First-principles data

With r2SCAN+rVV10, we obtain for the ligand transfer F* + B(CH3)3 → CH3* + BF(CH3)2, which hands CH3 to the added Zr atom (originally bonded to 6 F) on β-ZrF₄(100) + 1 ZrF₄ unit (surface area of 1.54 nm² per cell) a transition-state Bader charge of the reacting Zr atom of 2.74 e, a transition-state Bader charge of the reacting F atom of -0.84 e, a transition-state Bader charge of the reacting B atom of 2.15 e and a transition-state Bader charge of the reacting C atom of -0.51 e.